First-principles data

crystal; symmetry; system; theory; remark; shortest Mo-Si distance (among the unstrained crystal's neighbours, at the highest stress) [Å]; longest Mo-Si distance (among the unstrained crystal's neighbours, at the highest stress) [Å]; shortest Si-Si distance (among the unstrained crystal's neighbours, at the highest stress) [Å]; longest Si-Si distance (among the unstrained crystal's neighbours, at the highest stress) [Å]
MoSi2; I4/mmm; C11b structure, under a constant hydrostatic pressure of 8 GPa, in tension along [001], other stresses relaxed, stress and strain counted from the hydrostatic state; r²SCAN; past the first instability in r2SCAN; 2.6; 3.21; 2.79; 2.88